Calculated properties

crystal & space group & case & method & result \\
\hline
InZnPtRh & Pmmm & - & DFT (r2SCAN) & density of states within about 0.2 eV of the Fermi level 0.249 states/eV per atom; mean Fermi velocity 6.562 10⁵ m/s; Drude plasma energy (mean over directions) 5.095 eV; resistivity times mean free path, ρλ (mean over directions) 16.14 10⁻¹⁶ Ω m² \\
ErRbTe₂ & R-3m & - & DFT (LDA) & density of states within about 0.2 eV of the Fermi level 4.404 states/eV per atom; mean Fermi velocity 0.340 10⁵ m/s; spin polarisation near the Fermi level -94.41 %; largest spin moment on one atom 2.561 μB \\
AgCuMo₆ & Pm-3 & - & hybrid DFT (HSE06) & density of states within about 0.2 eV of the Fermi level 0.545 states/eV per atom \\
NiCoLaCa & Amm2 & - & DFT-PBEsol & density of states within about 0.2 eV of the Fermi level 0.619 states/eV per atom; mean Fermi velocity 2.014 10⁵ m/s \\
SbGa₃NAs₃ & Pm & - & hybrid DFT (HSE06) & density of states within about 0.2 eV of the Fermi level 0.052 states/eV per atom; shear modulus (Hill average) 30.92 GPa; Young's modulus (Hill average) 78.35 GPa; Poisson's ratio (Hill average) 0.267; longitudinal speed of sound in a polycrystal 4.157 km/s; transverse speed of sound in a polycrystal 2.344 km/s \\
GeSc₂STe₃ & R3m & (0001)-plane biaxial strain: -1% & DFT (r2SCAN) & density of states within about 0.2 eV of the Fermi level 0.239 states/eV per atom \\
Ti2TaW5 & C2/m & - & r²SCAN+SOC & density of states within about 0.2 eV of the Fermi level 0.933 states/eV per atom \\
HfTaNbC2 & Imm2 & -1% biaxial strain in the (001) plane & optB88-vdW & density of states within about 0.2 eV of the Fermi level 0.294 states/eV per atom \\
Sn₂C & I-4m2 & - & MS-B86bl & density of states within about 0.2 eV of the Fermi level 0.385 states/eV per atom \\
ZrYTe & P4/nmm & - & DFT-PBEsol & density of states within about 0.2 eV of the Fermi level 0.538 states/eV per atom; Drude plasma energy (mean over directions) 3.504 eV; Drude plasma energy (in the basal plane) 3.995 eV; Drude plasma energy (along c) 2.216 eV; resistivity times mean free path, ρλ (mean over directions) 20.45 10⁻¹⁶ Ω m²; resistivity times mean free path, ρλ (in the basal plane) 16.64 10⁻¹⁶ Ω m² \\
Ti₂SnO & Cmmm & - & LAK & density of states within about 0.2 eV of the Fermi level 0.332 states/eV per atom; mean Fermi velocity 4.024 10⁵ m/s \\
V2Pd & P4/nmm & - & hybrid DFT (HSE06) & density of states within about 0.2 eV of the Fermi level 0.626 states/eV per atom \\
Zn₃MgCa₂ & R-3m & - & AM05 & density of states within about 0.2 eV of the Fermi level 0.574 states/eV per atom \\
Bi₂Cd₂Sr & P-3m1 & - & hybrid DFT (HSE06) & density of states within about 0.2 eV of the Fermi level 0.036 states/eV per atom; shear modulus (Hill average) 17.13 GPa; Young's modulus (Hill average) 44.32 GPa; Poisson's ratio (Hill average) 0.294; longitudinal speed of sound in a polycrystal 2.815 km/s; transverse speed of sound in a polycrystal 1.521 km/s \\
LaAg2GeSi & I4mm & -1.2% biaxial strain in the (001) plane & r²SCAN-L & density of states within about 0.2 eV of the Fermi level 0.244 states/eV per atom; energy relative to the unstrained cell 2.974 meV/atom; mean in-plane stress, positive in tension -1.897 GPa \\
PtGe & P4/nmm & - & mBEEF & density of states within about 0.2 eV of the Fermi level 0.130 states/eV per atom \\